Calculated properties

With r2SCAN+D3, we obtain for RbNa(HNO3)6(NO3)2 [R3] a density of 1.90 g/cm³ and an energy above competing phases of 20 meV/atom.
Calculations on pyrite-type Ir₃Te₈ [R3̄, no. 148] with r²SCAN yield an energy of formation of -0.29 eV/atom.
With r²SCAN, we obtain for SrHg3Ru4O12 [C2/m] a density of 7.38 g/cm³, an energy above competing phases of 62 meV/atom, a cohesive energy of 4.25 eV/atom and a states at Fermi level of 0.26 per eV per atom.
Calculations on Br on S's site in Y4TeS5 [C2] with a hydrogen-like model (on r2SCAN+rVV10's band mass) (remark: a hydrogen-like estimate) yield a Br's donor level below the conduction-band bottom, by HSE06 of 0.05 eV and a defect's deepest level by HSE06, from the nearer band edge of 0.05 eV.